In6Se5 in C2/m, monoclinic | GGA-PBEsol | bulk modulus 43 GPa
Mg3CdZn2Se6 in Cm, monoclinic | PET-MAD-S 1.6 (machine-learned potential) | bulk modulus 52 GPa
Sn3Si13 in R3m | PET-OMat-S (machine-learned potential) | bulk modulus 72 GPa
Ca2OF2 in P-3m1 | DFT-LDA | bulk modulus 107 GPa
Ir2Rh4Al3Sn3 in Pmmm, orthorhombic | GGA-PBEsol | bulk modulus 192 GPa
CsLuO2 in R-3m | MACE-MPA-0 (machine-learned potential) | bulk modulus 89 GPa
InAlB2P4 in I-42m, tetragonal | GGA-PBEsol | bulk modulus 108 GPa
MgP2O6 in P-31m, trigonal | HSE | bulk modulus 191 GPa
Ta6WPd in I4/mmm, tetragonal | GGA-PBEsol | bulk modulus 228 GPa
Ti3NbCN3 in Amm2 | r²SCAN | bulk modulus 293 GPa
MoMnNi2 in I4/mmm | r²SCAN (remark: doubtful) | bulk modulus 190 GPa
CrFe5Zn2 in I4/mmm | GGA-PBEsol (remark: doubtful) | bulk modulus 196 GPa
Ru8Ga in I4/mmm, tetragonal, keeping the Cu8Ga lattice | r²SCAN | bulk modulus 572 GPa
Hf4FeCu3 in Pmmm, orthorhombic | PET-OMat-S (machine-learned potential) | bulk modulus 133 GPa
Pb6IrO in P-31m, trigonal | r²SCAN | bulk modulus 43 GPa
RbCaLuF6 in P-6, hexagonal | PET-MAD-S 1.6 (machine-learned potential) | bulk modulus 80 GPa
Mn7Os in I4/mmm, tetragonal | SevenNet-0 (machine-learned potential) | bulk modulus 236 GPa
InTlBr6 in R-3, rhombohedral | SevenNet-0 (machine-learned potential) | bulk modulus 6 GPa
MgB2GeN4 in I-42m, tetragonal | HSE | bulk modulus 261 GPa
Sn3SiO8 in C222 | SevenNet-l3i5+D3(BJ) (machine-learned potential) | bulk modulus 161 GPa
Y2CuPtGa4Al8 in I4/mmm | SevenNet-l3i5 (machine-learned potential) | bulk modulus 94 GPa
LiNbRuSi in F-43m, cubic | GGA-PBEsol | bulk modulus 194 GPa
Sc5Fe4Pd in P4/mmm | MACE-MPA-0 (machine-learned potential) (remark: doubtful: it relaxed to a cell whose proportions differ from the given one's by over 8%) | bulk modulus 109 GPa
NbMn2Ga in Fm-3m, cubic, keeping the MoMn2Ga lattice | GGA-PBEsol | bulk modulus 264 GPa